DFT results

| formula | space group | theory | elastic shear modulus [GPa] | Young's modulus E [GPa] |
|---|---|---|---|---|
| Sb2Se3 | P21/c | r²SCAN+rVV10 | 14 | 34 |
| Tb2SnTe | I41/amd | r2SCAN | 37 | 91 |
| Pd₄Pr₃Ge₄ | Immm, #71 | r2SCAN | 55 | 141 |
| NiCa₂Ge₂ | C2/m, #12 | r²SCAN+rVV10 | 40 | 100 |
| MnNa₂As₂ | Ibam, #72 | r2SCAN | 10 | 28 |
| TiGeSi | C2/c, #15 | r2SCAN | 105 | 251 |
| Sr₂SeS | R3̄m, #166 | r²SCAN+rVV10 | 33 | 82 |
| K₆OI₄ | R3̄c, #167 | r2SCAN | 7 | 19 |